DFT results

| formula | symmetry | theory | remark | computed E<sub>gap</sub> [eV] |
|---|---|---|---|---|
| La<sub>3</sub>Th<sub>4</sub>Sc<sub>4</sub> | I4/mmm | DFT-PBEsol | - | 0.00 |
| LiAgS | Cmme | DFT-r2SCAN | - | 1.64 |
| Pa2USi | I4/mcm | DFT-r2SCAN | - | 0.00 |
| Sm3O4Br | Cmcm | DFT-PBE | 4f levels left out | 3.98 |